{"formula": "BiSbTe2", "sg": "P3m1, trigonal", "case": "+1.2% uniaxial strain along [1-100]", "xc": "DFT-LDA", "energy relative to the unstrained cell [meV/atom]": 0.664, "uniaxial stress, positive in tension [GPa]": 0.538}